Calculated properties

According to a collision-limit estimate on ωB97M-V//PBE0-D3(BJ), the gas-phase reaction RuCpEt(CO)2 → RuCp(CO)2 + Et (remark: not checked against measurements) has an upper-bound log10 k(p→∞) at 200 °C, with k in s⁻¹ of -3.9, an upper-bound log10 k(p→∞) at 300 °C, with k in s⁻¹ of 0.3 and an upper-bound log10 k(p→∞) at 400 °C, with k in s⁻¹ of 3.2.